VMoCr2N4 (P3m1) was studied in DFT (r2SCAN), where its lowest optical phonon frequency at Γ (imaginary shown as negative) equals 162.1 1/cm.
AuKGe2 (P4/mmm) was studied in optPBE-vdW, where its lowest optical phonon frequency at Γ (imaginary shown as negative) equals -82.76 1/cm.
Within MACE-MPA-0+D3(BJ) (machine-learned potential), BaSr3S4 (P4/mmm) is found to have a lowest optical phonon frequency at Γ (imaginary shown as negative) of 52.81 1/cm.
Within hybrid DFT (HSE06), Ga2PSb (C2/m) is found to have a lowest optical phonon frequency at Γ (imaginary shown as negative) of 58.32 1/cm.
Within DFT (r2SCAN), ZnCdMg2S4 (P-42m) is found to have a lowest optical phonon frequency at Γ (imaginary shown as negative) of 70.80 1/cm, an average electronic part of the relative permittivity of 4.540, a polarization-averaged long-wavelength refractive index of 2.131 and a birefringence Δn (n_e − n_o) of -0.028.
Sn2ZrO6 (P-31m) (with the lattice vectors of ZrGe2O6) was studied in DFT (PBEsol), where its lowest optical phonon frequency at Γ (imaginary shown as negative) equals 54.15 1/cm.
Within DFT (r2SCAN), AlNaSe2 (C2) (under uniaxial strain of +2.4% in the [010] direction) is found to have a lowest optical phonon frequency at Γ (imaginary shown as negative) of 49.50 1/cm, an average electronic part of the relative permittivity of 2.801 and a polarization-averaged long-wavelength refractive index of 1.674.
GdIr2Ga2 (I4/mmm) (+2% uniaxial strain along [001]) was studied in hybrid DFT (HSE06), where its lowest optical phonon frequency at Γ (imaginary shown as negative) equals 71.87 1/cm.
Within hybrid DFT (HSE06), Hf3SrBaSe8 (Cm) (with the lattice vectors of BaSrHf3S8) is found to have a lowest optical phonon frequency at Γ (imaginary shown as negative) of 46.02 1/cm.
Within DFT (r2SCAN), Ti2Se3 (R-3c) is found to have a lowest optical phonon frequency at Γ (imaginary shown as negative) of 86.04 1/cm.
Within DFT (r2SCAN), calcium ferrite-type In2SrO4 ((001)-plane biaxial strain: +1.6%) is found to have a lowest optical phonon frequency at Γ (imaginary shown as negative) of 66.93 1/cm, an average electronic part of the relative permittivity of 4.226 and a polarization-averaged long-wavelength refractive index of 2.056.
Within HSE06+D3(BJ), HfZrSe2Te2 (P2/m) is found to have a lowest optical phonon frequency at Γ (imaginary shown as negative) of -108.1 1/cm.
SnCdPb2S4 (R-3m) (with the lattice vectors of Pb2CdSnSe4) was studied in PET-OMat-S (machine-learned potential), where its lowest optical phonon frequency at Γ (imaginary shown as negative) equals -88.48 1/cm.
Ga5As4Sb (Imm2) was studied in PET-OMAD-S (machine-learned potential), where its lowest optical phonon frequency at Γ (imaginary shown as negative) equals 55.35 1/cm, its mean κ_lat (T = 300 K) equals 17.67 W/(m·K) and its mean κ_lat of the monoisotopic crystal at T = 300 K equals 17.91 W/(m·K).
MoLi3O3F3 (R3) was studied in DFT (r2SCAN), where its lowest optical phonon frequency at Γ (imaginary shown as negative) equals 162.4 1/cm, its average electronic part of the relative permittivity equals 2.846, its polarization-averaged long-wavelength refractive index equals 1.687 and its birefringence Δn (n_e − n_o) equals -0.135.
Within rVV10, HfS2 (R-3m) is found to have a lowest optical phonon frequency at Γ (imaginary shown as negative) of 134.5 1/cm, a mean κ_lat (T = 300 K) of 9.284 W/(m·K), a κ_lat ⊥ c at 300 K of 12.70 W/(m·K) and a mean κ_lat of the monoisotopic crystal at T = 300 K of 9.327 W/(m·K).
B19 NiTi was studied in EAM (force field) (remark: doubtful: it relaxed to a cell whose proportions differ from the given one's by over 8%), where its lowest optical phonon frequency at Γ (imaginary shown as negative) equals 59.75 1/cm.
WC (Cmcm) was studied in PET-MAD-S 1.6 (machine-learned potential), where its lowest optical phonon frequency at Γ (imaginary shown as negative) equals 64.37 1/cm.
Li3PS4 (I-43m) was studied in DFT (PBEsol), where its lowest optical phonon frequency at Γ (imaginary shown as negative) equals 48.52 1/cm, its average electronic part of the relative permittivity equals 5.510, its polarization-averaged long-wavelength refractive index equals 2.347 and its birefringence Δn (n_e − n_o) equals 0.000.
Ti3Mo3Ge2Si (P-62m) (+1% uniaxial strain along [0001]) was studied in DFT (PBEsol), where its lowest optical phonon frequency at Γ (imaginary shown as negative) equals 125.7 1/cm.
Zn2KRbSb2 (P-3m1) was studied in PET-OMAD-S (machine-learned potential), where its lowest optical phonon frequency at Γ (imaginary shown as negative) equals 37.41 1/cm.
Al3Ga2O8 (C2/m) was studied in SevenNet-0 (machine-learned potential), where its lowest optical phonon frequency at Γ (imaginary shown as negative) equals 142.8 1/cm.
Within MACE-MPA-0 (machine-learned potential), AgHf (P21/m) is found to have a lowest optical phonon frequency at Γ (imaginary shown as negative) of 49.88 1/cm.
ZnAu7 (Fm-3m) was studied in PET-OMAD-S (machine-learned potential), where its lowest optical phonon frequency at Γ (imaginary shown as negative) equals 37.02 1/cm.